* tetragonal MgCuRb2F6 (P4/mmm): DFT-r2SCAN Cu atomic magnetic moment μ(Cu) 0.77 μB
* tetragonal VCa6O8 (I4/mmm): r2SCAN+U V atomic magnetic moment μ(V) 0.83 μB
* monoclinic SnUNa2Cl8 (P2/m): r2SCAN+U U atomic magnetic moment μ(U) 1.87 μB
* monoclinic AgIrSr3 (C2/m): DFT-r2SCAN Ir atomic magnetic moment μ(Ir) 0.26 μB